Computed values

formula  system  method  remark  quadrupole coupling C_Q of ¹⁷O [MHz]
InGaZnO4 (amorphous, quench rate = 3 K/ps)  O atom (bonded to 1 In, 1 Ga and 1 Zn at 1.85 to 2.09 Å), defect-free, quenched sample 1  HSE06 on r2SCAN geometries  such values missed their lab check; a learned potential made the glass  5.51